SrYSi4N7 (space group P63mc) by DFT (r2SCAN) -> bulk over shear modulus 1.64, longitudinal sound speed 8.95 km/s, transverse sound speed 5.18 km/s, mean sound speed 5.75 km/s, Debye temperature 752 K, minimum lattice thermal conductivity 2.1 W/(m K)
Al3Au2Y (space group C2/m) by DFT (r2SCAN) (remark: metallic, and in good metals electrons carry most of the heat) -> bulk over shear modulus 2.34, longitudinal sound speed 4.62 km/s, transverse sound speed 2.41 km/s, mean sound speed 2.69 km/s, Debye temperature 301 K, minimum lattice thermal conductivity 0.74 W/(m K)
Ruddlesden-Popper Sr2ZrO4 (space group I4/mmm) by DFT (r2SCAN) -> bulk over shear modulus 1.77, longitudinal sound speed 6.67 km/s, transverse sound speed 3.79 km/s, mean sound speed 4.21 km/s, Debye temperature 503 K, minimum lattice thermal conductivity 1.3 W/(m K)
SnNbFe2 (space group Fm-3m) by DFT (r2SCAN) (remark: metallic, and in good metals electrons carry most of the heat) -> bulk over shear modulus 1.80, longitudinal sound speed 5.42 km/s, transverse sound speed 3.06 km/s, mean sound speed 3.41 km/s, Debye temperature 412 K, minimum lattice thermal conductivity 1.1 W/(m K)
Pd6MoNb (space group Pmm2) by DFT (r2SCAN) (remark: metallic, and in good metals electrons carry most of the heat) -> bulk over shear modulus 2.87, longitudinal sound speed 5.33 km/s, transverse sound speed 2.60 km/s, mean sound speed 2.92 km/s, Debye temperature 352 K, minimum lattice thermal conductivity 0.96 W/(m K)
Mg5Ni9P7 (space group P-6) by DFT (r2SCAN) (remark: metallic, and in good metals electrons carry most of the heat) -> bulk over shear modulus 2.33, longitudinal sound speed 6.51 km/s, transverse sound speed 3.40 km/s, mean sound speed 3.81 km/s, Debye temperature 485 K, minimum lattice thermal conductivity 1.4 W/(m K)
Ca2MgO3 (space group P-3m1) by DFT (r2SCAN) -> bulk over shear modulus 1.55, longitudinal sound speed 8.34 km/s, transverse sound speed 4.91 km/s, mean sound speed 5.44 km/s, Debye temperature 703 K, minimum lattice thermal conductivity 1.9 W/(m K)
Sn2FeLa6 (space group Fm-3m) by DFT (r2SCAN) (remark: metallic, and in good metals electrons carry most of the heat) -> bulk over shear modulus 1.85, longitudinal sound speed 3.21 km/s, transverse sound speed 1.80 km/s, mean sound speed 2.00 km/s, Debye temperature 190 K, minimum lattice thermal conductivity 0.39 W/(m K)
RbCr3O8 (space group C2/m) by r²SCAN+U -> bulk over shear modulus 1.56, longitudinal sound speed 4.24 km/s, transverse sound speed 2.50 km/s, mean sound speed 2.77 km/s, Debye temperature 330 K, minimum lattice thermal conductivity 0.82 W/(m K)
Cu2Mg5Ba (space group Immm) by DFT (r2SCAN) (remark: metallic, and in good metals electrons carry most of the heat) -> bulk over shear modulus 2.32, longitudinal sound speed 4.19 km/s, transverse sound speed 2.19 km/s, mean sound speed 2.45 km/s, Debye temperature 254 K, minimum lattice thermal conductivity 0.58 W/(m K)
AgYBaTe3 (space group Cmcm) by r²SCAN+rVV10 -> bulk over shear modulus 1.96, longitudinal sound speed 3.32 km/s, transverse sound speed 1.83 km/s, mean sound speed 2.04 km/s, Debye temperature 191 K, minimum lattice thermal conductivity 0.38 W/(m K)
Ba5As2O12S2 (space group Pm) by DFT (r2SCAN) -> bulk over shear modulus 2.02, longitudinal sound speed 4.42 km/s, transverse sound speed 2.41 km/s, mean sound speed 2.69 km/s, Debye temperature 307 K, minimum lattice thermal conductivity 0.75 W/(m K)
Cu3O2F2 (space group P21/c) by DFT (r2SCAN) -> bulk over shear modulus 2.82, longitudinal sound speed 5.07 km/s, transverse sound speed 2.49 km/s, mean sound speed 2.80 km/s, Debye temperature 370 K, minimum lattice thermal conductivity 1.1 W/(m K)
Nb2Ta (space group I4/mmm) by DFT (r2SCAN) (remark: metallic, and in good metals electrons carry most of the heat) -> bulk over shear modulus 4.55, longitudinal sound speed 4.61 km/s, transverse sound speed 1.90 km/s, mean sound speed 2.15 km/s, Debye temperature 244 K, minimum lattice thermal conductivity 0.68 W/(m K)
UAgBr6 (space group P-31m) by r²SCAN+rVV10 -> bulk over shear modulus 2.27, longitudinal sound speed 1.91 km/s, transverse sound speed 1.01 km/s, mean sound speed 1.13 km/s, Debye temperature 105 K, minimum lattice thermal conductivity 0.21 W/(m K)
TaTiCu6S8 (space group P-4m2) by DFT (r2SCAN) (remark: metallic, and in good metals electrons carry most of the heat) -> bulk over shear modulus 1.68, longitudinal sound speed 4.07 km/s, transverse sound speed 2.35 km/s, mean sound speed 2.60 km/s, Debye temperature 283 K, minimum lattice thermal conductivity 0.65 W/(m K)
BiGeTe3 (space group P-31m) by r²SCAN+rVV10 -> bulk over shear modulus 1.84, longitudinal sound speed 2.52 km/s, transverse sound speed 1.41 km/s, mean sound speed 1.57 km/s, Debye temperature 145 K, minimum lattice thermal conductivity 0.28 W/(m K)
Ni5LaB2 (space group Immm) by DFT (r2SCAN) (remark: metallic, and in good metals electrons carry most of the heat) -> bulk over shear modulus 2.21, longitudinal sound speed 5.75 km/s, transverse sound speed 3.05 km/s, mean sound speed 3.41 km/s, Debye temperature 448 K, minimum lattice thermal conductivity 1.3 W/(m K)
C15 Pt2Tm by DFT (r2SCAN) (remark: metallic, and in good metals electrons carry most of the heat) -> bulk over shear modulus 2.27, longitudinal sound speed 4.18 km/s, transverse sound speed 2.20 km/s, mean sound speed 2.46 km/s, Debye temperature 278 K, minimum lattice thermal conductivity 0.69 W/(m K)
Ca3Ti5O12 (space group C2/c) by r²SCAN+U -> bulk over shear modulus 2.06, longitudinal sound speed 7.42 km/s, transverse sound speed 4.03 km/s, mean sound speed 4.49 km/s, Debye temperature 577 K, minimum lattice thermal conductivity 1.6 W/(m K)
ordered Mg0.5Hg0.5Se (space group Cm) by r²SCAN+rVV10 -> bulk over shear modulus 2.51, longitudinal sound speed 3.42 km/s, transverse sound speed 1.74 km/s, mean sound speed 1.95 km/s, Debye temperature 199 K, minimum lattice thermal conductivity 0.45 W/(m K)
ScPt2Au (space group P4/mmm) by DFT (r2SCAN) (remark: metallic, and in good metals electrons carry most of the heat) -> bulk over shear modulus 2.35, longitudinal sound speed 4.38 km/s, transverse sound speed 2.28 km/s, mean sound speed 2.55 km/s, Debye temperature 299 K, minimum lattice thermal conductivity 0.77 W/(m K)
Al7Cu5Sr (space group Imm2) by DFT (r2SCAN) (remark: metallic, and in good metals electrons carry most of the heat) -> bulk over shear modulus 1.37, longitudinal sound speed 6.38 km/s, transverse sound speed 3.88 km/s, mean sound speed 4.29 km/s, Debye temperature 516 K, minimum lattice thermal conductivity 1.3 W/(m K)
Ga2Rh4FeCr (space group P4/mmm) by DFT (r2SCAN) (remark: metallic, and in good metals electrons carry most of the heat) -> bulk over shear modulus 2.17, longitudinal sound speed 5.86 km/s, transverse sound speed 3.13 km/s, mean sound speed 3.50 km/s, Debye temperature 437 K, minimum lattice thermal conductivity 1.2 W/(m K)